DFT results

compound & space group & method & 4p orbital population per Se atom (occupied states) & mean energy of the filled selenium 4p states measured from the valence band edge [eV] \\
\hline
TlLa₅Se₈ & I4̄, tetragonal & r2SCAN+rVV10 & 4.6 & -2.29 \\